First-principles data

At the r2SCAN meta-GGA level, intermetallic Fe₄CoSn₄ (I4/m, no. 87) shows a formation energy of 0.20 eV/atom.
At the r2SCAN+rVV10 level, Ta₂SrBaO₄N₂ (Cmc2₁, no. 36) shows a formation energy of -2.66 eV/atom.
According to r2SCAN meta-GGA, VS (vanadium sulfide) (Imm2, no. 44) has a maximum atomic magnetic moment μ_max of 2.42 Bohr magnetons and a magnetization of 1.00 T.
At the r2SCAN meta-GGA level, Nb₄Ga₁₉ZnPO₄₀ (P1, no. 1) shows a calculated Eg of 0.93 eV.
At the r2SCAN meta-GGA level, Ag2MgGeS4 (I-4) shows a calculated Eg of 1.74 eV.
At the r2SCAN+rVV10 level, NaLa₂FeO₆ (sodium lanthanum iron oxide) (P2₁/c, no. 14) shows a net spin moment of 0.00 Bohr magnetons per atom.
At the r2SCAN meta-GGA level, WAs₂O₇ (P2₁/c, no. 14) shows a volumetric mass density of 5.18 g/cc, an energy above the convex hull of competing phases of 69 meV/atom and a cohesive energy of 4.96 eV/atom.
At the HSE06 with spin-orbit coupling where it matters, over all directions level, CaNd₂Al₂O₇ (calcium neodymium aluminum oxide) (I4/mmm, no. 139) (remark: without spin-orbit coupling) shows a conduction-band effective mass of 0.60 m_0.